According to B2GP-PLYP-D3(BJ)//ωB97X-D3(BJ), gaseous TiClBr (name: bromochlorotitanium) (remark: not checked against measurements) has a first adiabatic ionization energy of 8.03 eV.
At the r2SCAN-D4//ωB97X-D3(BJ) level, gaseous Zn(NHMe) (name: (methylamido)zinc) (remark: not checked against measurements; a ground state's spin is unsure; the ion is at best metastable) shows a first adiabatic ionization energy of 7.68 eV.
According to r2SCAN-D4//ωB97X-D3(BJ), gaseous Te(NH2) (name: amidotellurium) (remark: not checked against measurements; a ground state's spin is unsure) has a first adiabatic ionization energy of 8.07 eV.
According to CCSD(T)//ωB97X-D3(BJ), gaseous RhFCl2 (name: dichlorofluororhodium) (remark: not checked against measurements; a ground state's spin is unsure) has a first adiabatic ionization energy of 10.46 eV, an adiabatic electron affinity of 3.88 eV and an anion VDE of 4.71 eV.
At the r2SCAN-D4//ωB97X-D3(BJ) level, gaseous Ph (name: phenyl radical) shows a first adiabatic ionization energy of 8.24 eV.
According to r2SCAN-D4//ωB97X-D3(BJ), gaseous HN3 (name: hydrazoic acid) has a first adiabatic ionization energy of 10.65 eV.
At the PBE0-D3(BJ)//ωB97X-D3(BJ) level, gaseous PH3 (name: phosphine) (remark: not checked against measurements) shows a first adiabatic ionization energy of 9.72 eV.
According to r2SCAN-D4//ωB97X-D3(BJ), gaseous VCl (name: vanadium monochloride) (remark: not checked against measurements) has a first adiabatic ionization energy of 7.57 eV, a vertical electron affinity of 0.85 eV, an adiabatic electron affinity of 0.86 eV and an anion VDE of 0.94 eV.
According to ωB97M-V//ωB97X-D3(BJ), gaseous [ZnF2]2 (name: zinc difluoride dimer) (remark: not checked against measurements) has an AIE (cation rearranges) of 12.69 eV, a vertical electron affinity of 0.77 eV, an AEA (anion rearranges) of 1.92 eV and an E(neutral) − E(anion) at the rearranged anion geometry of 3.61 eV.
At the ωB97M-V//ωB97X-D3(BJ) level, gaseous GaMe(CH2tBu) (name: methyl(neopentyl)gallium) (remark: not checked against measurements) shows a first adiabatic ionization energy of 5.58 eV.
According to ωB97M-V//ωB97X-D3(BJ), gaseous CCl (name: chloromethylidyne radical) has a first adiabatic ionization energy of 8.79 eV and an adiabatic electron affinity of 1.16 eV.
According to r2SCAN-D4//ωB97X-D3(BJ), gaseous NiF3 (name: nickel trifluoride) (remark: not checked against measurements; a ground state's spin is unsure) has a first adiabatic ionization energy of 13.58 eV.
At the ωB97M-V//ωB97X-D3(BJ) level, gaseous YCl(OEt) (name: chloro(ethoxo)yttrium) (remark: not checked against measurements) shows a first adiabatic ionization energy of 5.88 eV.
At the ωB97M-V//ωB97X-D3(BJ) level, gaseous (CH3)3SiCH2Si(CH2)(CH3)2 (remark: not checked against measurements) shows an AIE (cation rearranges) of 5.76 eV.
At the ωB97M-V//ωB97X-D3(BJ) level, gaseous H2O (name: water) (remark: not checked against measurements) shows a first adiabatic ionization energy of 12.48 eV.
According to B2GP-PLYP-D3(BJ)//ωB97X-D3(BJ), gaseous SnCl4(py) (name: tetrachloro(pyridine)tin) (remark: not checked against measurements; DFT may falsely share the charge between the ion's pieces) has a first adiabatic ionization energy (cation fragmented but still loosely held together) of 9.44 eV.
At the PBE0-D3(BJ)//ωB97X-D3(BJ) level, gaseous CCl2BrI (name: bromodichloroiodomethane) (remark: the ion is at best metastable) shows a first adiabatic ionization energy of 9.39 eV.
According to ωB97M-V//ωB97X-D3(BJ), gaseous Sn(SiCl3)Cl2 (name: dichloro(trichlorosilyl)tin) (remark: not checked against measurements) has a first adiabatic ionization energy of 7.77 eV.
At the ωB97M-V//ωB97X-D3(BJ) level, gaseous InCl(SMe) (name: chloro(methanethiolato)indium) (remark: not checked against measurements) shows a first adiabatic ionization energy of 7.37 eV.
According to ωB97M-V//ωB97X-D3(BJ), gaseous Sc(NH2) (name: amidoscandium) (remark: not checked against measurements; unsure, as CCSD(T) disagrees) has a first adiabatic ionization energy of 6.07 eV.
At the B2GP-PLYP-D3(BJ)//ωB97X-D3(BJ) level, gaseous MoO (name: molybdenum monoxide) (remark: this method's mean absolute error is over its lab check's limit; a ground state's spin is unsure) shows a first adiabatic ionization energy of 7.39 eV.
At the CCSD(T)//ωB97X-D3(BJ) level, gaseous TiCl3 (name: titanium trichloride) (remark: not checked against measurements; a large triples correction) shows a first adiabatic ionization energy of 8.86 eV.
At the ωB97M-V//ωB97X-D3(BJ) level, gaseous AlCl3(C2H4) (name: trichloro(ethylene)aluminium) (remark: not checked against measurements; DFT may falsely share the charge between the ion's pieces) shows a first adiabatic ionization energy (cation fragmented but still loosely held together) of 10.10 eV.
According to CCSD(T)//ωB97X-D3(BJ), gaseous LaH (name: lanthanum monohydride) (remark: not checked against measurements) has a first adiabatic ionization energy of 5.60 eV, a vertical electron affinity of 0.75 eV, an adiabatic electron affinity of 0.78 eV and an anion VDE of 0.85 eV.